Computed values

| Formula | Case | Functional | Remark | Result |
|---|---|---|---|---|
| NH3 attack on a Si(OSiH3)F2-OSiH3 cluster representing SiO2 with Si–O bond rupture in aqueous medium | 3 further explicit waters, etchant at 1 mol/L, associative path | r2SCAN-D4/SMD//B3LYP-D4 | this method missed its lab check | complexation free energy at 25 °C (reactant complex minus separated reactants) 31.0 kJ mol⁻¹; activation free energy from the separated reactants to the first transition state (Si–N bond formation) at 25 °C 48.8 kJ mol⁻¹; Gibbs energy change from the separated reactants to the first intermediate (adduct) at 25 °C 13.3 kJ mol⁻¹; free energy of the second transition state (formation of the Si–O bond) relative to the isolated reactants at 25 °C 37.3 kJ mol⁻¹; Gibbs energy ΔG of the 2nd intermediate (addition complex) relative to the infinitely separated reactants at 25 °C 16.6 kJ mol⁻¹; ΔG(TS3, 3 H transfers) vs. separated reactants at 25 °C 35.1 kJ mol⁻¹ |
| the aqueous cleavage of the Ti-O bond of Ti(OH)3-OTi(OH)3 (a cluster model of TiO2) by F⁻ | 3 further explicit waters, etchant at 1 mol/L, a path on which the metal first binds the new group | ωB97M-V/SMD//B3LYP-D4 | this method missed its lab check; includes the metal's uptake of water; the metal may hold too few waters; forms with a further bridge, which can be much lower, were left out | complexation free energy at 25 °C (reactant complex minus separated reactants) 11.0 kJ mol⁻¹; activation free energy from the separated reactants to the first transition state (Ti–F bond formation) at 25 °C 22.9 kJ mol⁻¹; G_rel of the intermediate after coordination of a new non-water ligand to the metal and before bond cleavage (25 °C, reference: separated reactants) -13.9 kJ mol⁻¹; G_rel(TS2) at 25 °C (Ti–O bond rupture, isolated reactants = 0) 29.9 kJ mol⁻¹; relative Gibbs energy of the post-reaction complex (25 °C, separated reactants as zero) 20.5 kJ mol⁻¹ |
| aqueous cleavage of the Si-O bond of Si(SiH3)3-OH (a cluster model of silicon) by F⁻ | 3 further explicit waters, etchant at 1 mol/L, associative path | ωB97M-V/SMD//B3LYP-D4 | this method missed its lab check | complexation free energy at 25 °C (reactant complex minus separated reactants) 19.8 kJ mol⁻¹; activation free energy from the separated reactants to the first transition state (Si–F bond formation) at 25 °C 44.1 kJ mol⁻¹; Gibbs energy of the addition intermediate at 25 °C measured from the isolated reactants 38.3 kJ mol⁻¹; ΔG(separated reactants → TS2) for Si–O bond cleavage with 2 transfers of H at 25 °C 79.6 kJ mol⁻¹; relative Gibbs energy of the post-reaction complex (25 °C, separated reactants as zero) 39.2 kJ mol⁻¹ |
| HF attack on a Si(OSiH3)2F-OSiH3 cluster representing SiO2 with Si–O bond rupture in aqueous medium | 3 further explicit waters, etchant at 1 mol/L, associative path | ωB97M-V/SMD//B3LYP-D4 | this method missed its lab check | complexation free energy at 25 °C (reactant complex minus separated reactants) 30.0 kJ mol⁻¹; activation free energy ΔG‡ from the isolated reactants to TS1 at 25 °C (H transfer with formation of the Si-F bond) 35.6 kJ mol⁻¹; Gibbs energy of the addition intermediate at 25 °C measured from the isolated reactants 30.6 kJ mol⁻¹; ΔG(separated reactants → TS2) for Si–O bond cleavage with transfer of hydrogen at 25 °C 42.1 kJ mol⁻¹; relative Gibbs energy of the post-reaction complex (25 °C, separated reactants as zero) 27.4 kJ mol⁻¹ |